DFT results

Q: What does r2SCAN+rVV10 give for a self-trapped hole (STH) in orthorhombic MgZnSe2 (Pmc21, no. 26) (remark: no self-trapped carrier was found)?
A: The self-trapping energy EST is 0.00 eV.

Q: What does r2SCAN with HSE06 band edges give for Li on Zn's site in MgZn7Se8 (F-43m) (site 4b at 0.5 0.5 0.5, in the growth that favours it most)?
A: The formation energy at the VBM for charge state +1 is 1.23 eV, the formation energy at the VBM for charge state 0 is 1.13 eV and the formation energy at the VBM for charge state -1 is 1.26 eV.

Q: What does r2SCAN+rVV10 with HSE06 band edges give for interstitial antimony in GaSb?
A: The emission bandwidth at 300 K for hole capture by a center of charge -1 is 0.17 eV.

Task: estimate the r2SCAN+rVV10 result for the (110) face of orthorhombic Hg4TeSe3 (Pmn21, no. 31) (HgTe termination above HgSe).
Answer: Δz of surface Hg (positive away from the slab center) -0.66 Å and Δz of surface Te (positive away from the slab center) 0.26 Å

Q: What does r2SCAN+rVV10 give for the (100) surface of C11H18CdO10 (P-1) (ending in O (out of H2O) over H (out of CH2), H (out of HO), CO2 (out of CHO2), H (out of CHO2), O (out of HO), CH (out of CH2), 2 H (out of H2O) and 2 C)?
A: The filled surface-state position with respect to the VB maximum is 0.19 eV and the tensile surface stress τ averaged over in-plane directions is 0.1 N/m.

Q: What does r2SCAN+rVV10 with HSE06 band edges give for selenium substituting for arsenic in orthorhombic InAsS3 (Cmc21, no. 36) (growth conditions giving the lowest defect formation energy) (remark: further charges may be stable)?
A: The formation energy at the VBM for charge state +1 is 0.28 eV, the formation energy at the VBM for charge state 0 is 0.98 eV and the formation energy at the VBM for charge state -1 is 1.60 eV.

Task: estimate the r²SCAN result for the (111) face of orthorhombic Ag2PO4 (Fddd, no. 70) (Ag termination above O).
Answer: tensile surface stress τ averaged over in-plane directions 1.0 N/m

Task: estimate the RPA+ on HSE06's orbitals result for K migration by the interstitial mechanism in Si (diamond-cubic, charge +1).
Answer: Em (3D) 1.51 eV